Relaxed structures from a DFT study of the reaction O-H* + InCl3 → O-InCl2* + HCl (first ligand exchange) on hydroxylated monoclinic HfO2(-111), with 2.3 terminal OH and 2.3 bridging OH per nm²

They can include metastable forms, forms that only their symmetry keeps from distorting, and reference structures, such as a clean host or a free molecule. Many lattices were held, and may come from another functional. Learned potentials proposed many of the starting structures, and made any amorphous part.

A slab (2 Cl, 11 H, 36 Hf, 1 In and 78 O atoms), relaxed in r2SCAN+rVV10 with the first 45 atoms held:
128
Lattice="11.8704 0 0 -4.9449 11.0328 0 0 0 27.5" pbc="T T F"
H 5.751 0.775 6.004
H 0.148 4.439 6
H 6.411 8.122 6.001
O 6.536 0.742 6.556
O 0.933 4.409 6.553
O 7.196 8.091 6.554
H 7.313 2.317 6.789
H 1.708 5.995 6.787
H -3.897 9.674 6.787
O 7.827 3.063 7.194
O 2.221 6.74 7.193
O -3.384 10.418 7.194
O 10.59 0.437 7.717
O 4.985 4.115 7.717
O -0.62 7.793 7.717
O 4.18 0.523 7.891
O -1.425 4.201 7.891
O 4.84 7.878 7.891
O 1.743 1.992 8.309
Hf 9.5 2.307 8.263
O 8.008 5.67 8.308
Hf 3.895 5.984 8.263
O 2.403 9.348 8.307
Hf -1.71 9.662 8.263
Hf 6.26 0.164 8.485
O 8.253 0.694 8.528
Hf 3.756 2.563 8.468
Hf 0.655 3.841 8.484
O 2.648 4.372 8.528
Hf -1.849 6.241 8.467
Hf 6.92 7.519 8.484
O -2.957 8.05 8.527
Hf 4.416 9.918 8.467
Hf 0.508 0.409 8.787
Hf 6.774 4.087 8.787
Hf 1.168 7.764 8.787
O 5.817 2.116 9.188
O 0.213 5.793 9.187
O 6.478 9.47 9.187
O -0.556 2.245 9.378
O 5.71 5.923 9.378
O 0.104 9.6 9.378
O 8.502 3.201 9.728
O 2.897 6.879 9.728
O -2.708 10.556 9.728
O 3.704 2.769 10.437
O -1.907 6.447 10.431
O 4.36 10.123 10.435
O 6.614 0.163 10.788
O 1.006 3.824 10.785
O 7.271 7.506 10.78
O 0.203 0.297 10.937
O 6.473 3.97 10.941
O 0.864 7.658 10.939
Hf 5.488 1.978 11.291
Hf -0.113 5.66 11.291
Hf 6.154 9.333 11.291
Hf -0.273 2.276 11.539
Hf 5.996 5.957 11.543
O 4.219 0.414 11.593
O -1.384 4.09 11.604
O 4.886 7.767 11.61
Hf 0.388 9.643 11.563
O 9.611 1.684 11.674
Hf 8.512 3.5 11.747
O 4.023 5.355 11.681
O -1.582 9.039 11.689
Hf 2.905 7.176 11.751
Hf -2.695 10.848 11.758
Hf 8.359 0.11 11.985
Hf 2.754 3.795 11.982
Hf -2.852 7.474 11.98
O 1.764 1.793 12.348
O 8.032 5.476 12.345
O 2.424 9.159 12.34
O 7.224 1.95 12.544
O 1.633 5.632 12.489
O -3.973 9.305 12.5
O -1.067 6.678 12.832
O 5.206 10.361 12.839
O 4.553 2.975 12.858
O -0.298 2.523 13.567
O 5.985 6.213 13.573
O 0.387 9.959 13.592
O 8.806 3.531 13.905
O 3.206 7.201 13.912
O -2.4 10.873 13.939
O 2.416 3.673 14.059
O -3.188 7.331 14.074
O 3.098 11.026 14.091
Hf 1.462 1.682 14.492
Hf 7.734 5.374 14.502
Hf 2.117 9.04 14.499
O -0.014 5.062 14.714
O 6.251 8.747 14.719
Hf 7.6 1.951 14.75
Hf 4.488 3.226 14.816
Hf 1.983 5.605 14.783
Hf -1.117 6.885 14.797
Hf -3.617 9.282 14.796
Hf 5.159 10.557 14.803
O 5.632 1.407 14.943
O 0.894 7.426 14.939
O 0.234 0.093 14.994
Hf -1.254 3.48 15.03
O 6.518 3.78 14.978
Hf 5.003 7.151 15.035
Hf -0.611 10.814 15.14
O 9.633 1.582 15.421
O 4.056 5.245 15.401
O -1.553 8.897 15.381
O 3.243 1.705 15.498
O -2.342 5.333 15.566
O 3.927 9.019 15.573
O 1.122 9.942 16.037
O 0.411 2.717 16.083
O 6.687 6.398 16.088
H 0.93 3.468 16.486
H 7.2 7.149 16.496
O 1.681 5.019 16.709
O 7.955 8.704 16.719
O 7.478 1.583 16.896
H 8.387 1.621 17.227
H 2.457 4.98 17.276
H -3.147 8.705 17.3
In 1.576 10.942 17.733
Cl 4.133 0.217 17.946
Cl 2.893 10.287 19.512

A slab (2 Cl, 11 H, 36 Hf, 1 In and 78 O atoms), relaxed in r2SCAN+rVV10 with the first 45 atoms held:
128
Lattice="11.8704 0 0 -4.9449 11.0328 0 0 0 27.5" pbc="T T F"
H 5.751 0.775 6.004
H 0.148 4.439 6
H 6.411 8.122 6.001
O 6.536 0.742 6.556
O 0.933 4.409 6.553
O 7.196 8.091 6.554
H 7.313 2.317 6.789
H 1.708 5.995 6.787
H -3.897 9.674 6.787
O 7.827 3.063 7.194
O 2.221 6.74 7.193
O -3.384 10.418 7.194
O 10.59 0.437 7.717
O 4.985 4.115 7.717
O -0.62 7.793 7.717
O 4.18 0.523 7.891
O -1.425 4.201 7.891
O 4.84 7.878 7.891
O 1.743 1.992 8.309
Hf 9.5 2.307 8.263
O 8.008 5.67 8.308
Hf 3.895 5.984 8.263
O 2.403 9.348 8.307
Hf -1.71 9.662 8.263
Hf 6.26 0.164 8.485
O 8.253 0.694 8.528
Hf 3.756 2.563 8.468
Hf 0.655 3.841 8.484
O 2.648 4.372 8.528
Hf -1.849 6.241 8.467
Hf 6.92 7.519 8.484
O -2.957 8.05 8.527
Hf 4.416 9.918 8.467
Hf 0.508 0.409 8.787
Hf 6.774 4.087 8.787
Hf 1.168 7.764 8.787
O 5.817 2.115 9.188
O 0.213 5.793 9.187
O 6.478 9.47 9.187
O -0.555 2.245 9.378
O 5.71 5.923 9.378
O 0.105 9.6 9.378
O 8.502 3.201 9.728
O 2.897 6.879 9.728
O -2.708 10.556 9.728
O 3.698 2.759 10.433
O -1.906 6.448 10.437
O 4.357 10.119 10.433
O 6.606 0.148 10.783
O 1.006 3.822 10.781
O 7.276 7.505 10.789
O 0.208 0.295 10.938
O 6.475 3.979 10.936
O 0.864 7.658 10.94
Hf 5.492 1.977 11.29
Hf -0.114 5.655 11.291
Hf 6.151 9.334 11.292
Hf -0.269 2.274 11.538
Hf 5.997 5.959 11.54
O 4.223 0.413 11.626
O -1.38 4.087 11.611
O 4.885 7.77 11.614
Hf 0.388 9.637 11.569
O 9.623 1.683 11.666
Hf 8.512 3.493 11.75
O 4.018 5.365 11.667
Hf 2.902 7.178 11.748
O -1.585 9.034 11.688
Hf -2.694 10.842 11.758
Hf 8.356 0.121 11.977
Hf 2.756 3.801 11.971
Hf -2.845 7.467 11.998
O 1.774 1.785 12.356
O 8.037 5.475 12.357
O 2.419 9.158 12.353
O 7.233 1.947 12.499
O 1.632 5.633 12.491
O -3.974 9.305 12.505
O 4.559 3.023 12.828
O -1.056 6.664 12.848
O 5.203 10.369 12.833
O -0.281 2.528 13.565
O 5.984 6.208 13.572
O 0.361 9.903 13.608
O 8.797 3.506 13.905
O 3.202 7.202 13.906
O -2.399 10.859 13.97
O 2.425 3.676 14.051
O -3.159 7.34 14.104
O 3.087 11.021 14.075
Hf 1.465 1.686 14.497
Hf 7.732 5.358 14.499
Hf 2.113 9.039 14.498
O 5.597 1.414 14.743
O 0.001 5.043 14.731
O 6.234 8.752 14.694
Hf 7.595 1.933 14.8
Hf 4.495 3.248 14.786
Hf 1.995 5.601 14.788
Hf -1.083 6.817 14.824
Hf -3.68 9.288 14.793
Hf 5.13 10.573 14.797
O 0.218 0.1 14.979
Hf -1.265 3.446 15.034
O 6.514 3.781 15.004
Hf 4.994 7.151 15.024
O 0.912 7.429 14.977
Hf -0.584 10.902 15.111
O 9.658 1.567 15.405
O 4.061 5.261 15.396
O -1.497 8.89 15.441
O 3.265 1.734 15.512
O -2.348 5.287 15.539
O 3.922 9.015 15.56
O 0.42 2.703 16.083
O 6.689 6.417 16.085
O 1.131 10.063 16.072
H 0.941 3.458 16.481
H 7.198 7.169 16.487
H 1.632 10.793 16.525
O 7.312 1.347 16.727
O 1.719 4.96 16.699
O -3.874 8.758 16.734
H 8.094 1.326 17.287
H 2.497 4.923 17.263
In -2.028 8.758 17.514
Cl -1.225 10.965 17.929
Cl -0.799 6.819 17.966
